Computed values

Ru(0001) surface with a 1/4 ML p(2×2) oxygen adlayer in hcp hollow sites, Si atom (bonded to N and 3 C) of intact adsorbed SiMe3(NEt2), at a coverage of 0.99/nm² | RPBE ΔSCF on r²SCAN+rVV10 geometries (remark: not checked against measurements; the hole is probably overscreened in this small cell) | core-level Si 2p3/2 binding-energy shift (relative to Si bonded to N and 3 C in gaseous SiMe3(NEt2), after adding the adsorbate-free surface's work function): -0.16 eV
α-cristobalite SiO2(101) with 4.9 single silanols per nm², band of the O-H stretch of weakly hydrogen-bonded OH bonded to Si (the higher in wavenumber of 2 such; 4 modes per cell) at the reacting site after the step O-H* + MoOCl4 → O-MoOCl3* + HCl, 1.6 nm² cell | rev-vdW-DF2 (remark: such values missed their lab check in r2SCAN+rVV10; the product may have lower forms) | ω_harm (intensity-weighted mean): 3615 cm⁻¹